Formula & Symmetry & System & Functional & Remark & Result \\
\hline
amorphous In-Zn oxide (In:Zn = 1:5) & - & nearest metal to an H on metal at interstitial H (charge -1) & r2SCAN ΔSCF & not checked against measurements; a learned potential made the glass; most sites probably have a lower form & 1-standard-deviation spread of the Zn 2p XPS chemical shift over the 8 sites at which that atom is zinc 0.29 eV \\
Ni on Te's site in free-standing monolayer 2H-MoTe2 & - & - & dielectric-dependent range-separated hybrid r2SCAN & a charge is only barely stable & q at E$_F$ = E$_{VBM}$ + E$_g$/2 0.00 e; most positive thermodynamically stable charge 1 e; lowest stable charge state -2 e \\
substrate-free ZrO$_2$ film 6 cation layers thick, cut parallel to the (010) plane of the monoclinic P21/c crystal & - & 1x2 slab supercell without adsorbates & r2SCAN+rVV10 & the same calculation in HSE06 missed its lab check; the k-mesh can miss a band edge & IP (bulk VBM, average of both sides) 8.09 eV \\
oxygen-vacancy–fluorine complex near the interface of an amorphous SiO$_2$ film on amorphous InGaZnO$_4$ & - & distance from interface 1 into the amorphous InGaZnO$_4$: 6.4 Å & HSE06 hybrid DFT & one site in one model; a nearby site is lower; a lower state of another sort isn't counted; a lower structure may be missing; not checked against measurements & passivation reaction energy referenced to F$_2$ molecules, with the Fermi level at mid-gap of amorphous InGaZnO$_4$ (negative = exothermic) -3.34 eV; ΔE$_{pass}$ for HF → passivated defect + 1/2 H$_2$, E$_F$ at midgap of a-InGaZnO$_4$ (negative = exothermic) -0.44 eV \\
zinc-blende ZnS & F-43m & vacancy of Zn next to a vacancy of Zn, in its lowest form at each charge & HSE06 hybrid DFT & the pair may not be bound; not checked against measurements & min eig(P$_{ij}$), elastic dipole tensor, q = -3, E$_F$ − E$_{VBM}$ = 0 (positive for expansion) -7.0 eV; median eigenvalue of P$_{ij}$ for q = -3 and E$_F$ = E$_v$ (positive = lattice expansion) -4.9 eV; most positive principal value of the elastic dipole tensor for charge state -3, Fermi level pinned at the VBM (positive for an expansive defect) -3.8 eV \\
amorphous InGaZnO$_4$ cooled from the melt at 270 K/ps & - & O atom (bonded to 3 Ga; 3.01 Å from the defect) at an O vacancy (charge 0; the missing O was bonded to 1 In, 2 Ga and 1 Zn; nearest metals In at 1.2 Å, Ga at 1.7 Å, Ga at 2.3 Å, Zn at 2.6 Å and In at 3.6 Å) & HSE06 on r2SCAN geometries & such values missed their lab check; a learned potential made the glass & ¹⁷O quadrupole coupling C_Q (eQV_zz/h) 5.85 MHz \\
gas-to-solid reaction forming one MoSi$_2$(s) from Mo(PF$_3$)$_6$(g) and 2 SiH$_3$N(CH$_3$)$_2$(g), with 2 HN(CH$_3$)$_2$(g), 6 PF$_3$(g) and 2 H$_2$(g) as by-products & - & - & ωB97M-V with measured sublimation enthalpies and rev-vdW-DF2's formation energy of the solid & this method missed its lab check & reaction enthalpy at 298 K 1.19 eV \\
one Ga atom on free-standing monolayer 1H-WS2 with a vacancy of one W and three of its S neighbours (cut from the upper face) & - & - & rev-vdW-DF2 on r2SCAN+rVV10 geometries & the same calculation in r2SCAN+rVV10 missed its lab check & E$_{sheet}$ + E$_{free}$ atom − E$_{sheet}$+atom at the most stable site 2.68 eV; E$_{TS}$ (through-sheet penetration, free atom = 0) -1.97 eV; energy at the global minimum site vs. adatom on the pristine sheet -1.79 eV; transition-state energy for passing through the sheet, relative to an adatom on the pristine sheet -1.09 eV \\
AlCl3 adsorbed at the bare (100) facet of TiN & - & coverage 0.86 per nm², intact & r2SCAN+rVV10 & this method missed its lab check & adsorption energy with respect to 1/2 Al$_2$Cl$_6$(g) -2.29 eV \\
OH-terminated amorphous SiO$_2$ (4.1 OH nm⁻²) & - & tetrakis(dimethylamido)hafnium adsorbed on a full inhibitor layer of butylphosphonic acid (bound by BuPO3H2 + OH* → PC4H10O3* + H2O; 3.4 per nm²), slab cell with a surface area of 1.45 nm² & r2SCAN+rVV10 & not checked against measurements; one patch of a glass that a learned potential made; the slab has a lower form & molecular adsorption energy (negative if bound) -0.79 eV \\
C14 HfAl2 & P63/mmc & - & r2SCAN+rVV10//rev-vdW-DF2 & not checked against measurements & free energy of formation at 200 °C from harmonic phonons -0.487 eV atom⁻¹; free energy of formation at 300 °C from harmonic phonons -0.481 eV atom⁻¹; free energy of formation at 400 °C from harmonic phonons -0.475 eV atom⁻¹ \\
SiO2 on the polar faces of 4H-SiC (model 3) & - & C atom (bonded to 4 Si at 1.90 to 1.96 Å; 1.9 Å from the defect's centre; 1.2 Å into the 4H-SiC from the interface at the Si face (0001) of 4H-SiC) at a Si dangling bond (backed by three C) (charge 0; spin moment 1 μB; 0.7 Å into the 4H-SiC from the interface at the Si face (0001) of 4H-SiC) in a stack & HSE06 ΔSCF & atoms' shifts narrowly missed their lab check; one small model of the interface; the mean of any spin-split line & XPS binding-energy shift of C 1s from the same atom's defect-free value 0.03 eV \\